Simulation summary

compound; symmetry; case; experiment; method; remark; result
K2Sr2CuO2F4; I4/mmm; -; -; r²SCAN; -; enthalpy of formation -2.85 eV/atom
Cs3TaTe4; I-43m; -; -; GGA-PBE; -; total magnetic moment per atom 0.00 μB/atom
MgZr2In5; I4/mmm; -; -; r²SCAN; -; cell volume per atom 21.9 Å³ per atom
Na2SrSe2; P-3m1; -; -; DD-RSH-CAM with spin-orbit coupling; -; calculated DD-RSH-CAM minimum direct gap minus fundamental gap 0.00 eV
SrNiPt3B; P6/mmm; -; -; r²SCAN; -; cell volume per atom 15.9 Å³ per atom
Na2BeP2O7; C2; -; -; HSE; -; calculated band gap 6.77 eV
LiCl·6H2O; P-1; -; -; r²SCAN+D3; -; enthalpy of formation -1.16 eV/atom
KCa2(HPO4)(H2PO4)3·2H2O; P1; -; -; diffusion Monte Carlo on cohesion (with LDA's fixed nodes); -; atomisation energy per atom calculated with diffusion QMC 4.60 eV/atom
K2P4O11; C2; -; -; G0W0 with the Bethe-Salpeter equation (from r²SCAN); -; "calculated E_g^opt (G0W0+BSE) 7.88 eV; lowest G₀W₀-BSE excitation energy at Q = 0 7.90 eV; calculated binding energy of the exciton associated with the optical gap 1.54 eV"
K2Ag4Cr3O12; Cmcm; -; -; r²SCAN+U; -; cell volume per atom 14.8 Å³ per atom
B-type Eu2O3; -; -; -; GGA-PBEsol; -; energy to promote an f electron to empty band states (Hubbard-I limit) 7.6 eV
K2CuF4; I4/mmm; -; density = 3.29 g/cm³; r²SCAN+rVV10; -; "calculated density 3.45 g/cc; decomposition energy ΔE_d (compound minus competing phases) 14 meV per atom; cohesive energy E_c 3.94 eV/atom; DOS at the Fermi level 0.12 per eV per atom"
Hf2Ir2Sn; P4/mbm; -; -; GGA-PBE; -; "calculated density 14.99 g/cc; decomposition energy ΔE_d (compound minus competing phases) 35 meV per atom; cohesive energy E_c 6.89 eV/atom; DOS at the Fermi level 0.17 per eV per atom"
MnZrV2O8; C2/m; -; -; r²SCAN+U; -; enthalpy of formation -2.69 eV/atom
Cs3Au3Sb2; Cmcm; -; -; r²SCAN; -; "calculated density 6.32 g/cc; decomposition energy ΔE_d (compound minus competing phases) -41 meV per atom; cohesive energy E_c 2.76 eV/atom"
Sr2TiReO6; P4/mmm; -; -; r²SCAN+U; -; cell volume per atom 12.2 Å³ per atom
CoBr2; Pnnm; -; -; r²SCAN+U+rVV10; -; cell volume per atom 23.9 Å³ per atom
Li2(HF)2(HF2)2·H2O; C2; orbitals: F H Li O; -; r²SCAN+rVV10; -; "calculated monolayer E_g,dir − E_g 0.00 eV; IP of the freestanding monolayer 10.08 eV; work function difference ΔΦ between the two faces of a free-standing layer 0.00 eV; calculated E_g(monolayer) − E_g(bulk) 0.49 eV; isolated-layer net areal moment density m/A 0 μB per nm²"
Li3AuS2; Ibam; -; -; HSEsol; -; total magnetic moment per atom 0.00 μB/atom
VReNi3Si; R3m; -; -; r²SCAN; -; "modulus of rigidity 145.7 GPa; Young's modulus E 371 GPa"
CsTlCr2Cl6; Cc; -; -; a study of an altermagnet's splitting in HSE06 (with r²SCAN+U+rVV10's k-mesh correction); from a coarse k-mesh; HSE06 mean altermagnetic band splitting 0.078 eV
CuTiO3; P4/nmm; -; -; r²SCAN+rVV10; -; "maximum local moment m_max 0.51 Bohr magnetons; saturation magnetization 0.00 T; energy gain of the FM state over the most stable alternative spin configuration -81 meV per magnetic atom"
Li3B2O4F; P21; wavelength: 1064; -; at 1064 nm, r²SCAN carried to HSE06's gap by Miller's rule; -; "largest effective NLO coefficient among phase-matching directions at 1064 nm 0.69 pm/V; d_eff²/n³ for phase-matched SHG at 1064 nm 0.14 pm²/V²; d_powder(1064 nm) 0.54 pm/V; largest second-harmonic d coefficient for all-parallel polarisations at a fundamental wavelength of 1064 nm 0.84 pm/V"
LuCuGe; P63mc; -; -; r²SCAN; -; "modulus of rigidity 68 GPa; Young's modulus E 169 GPa"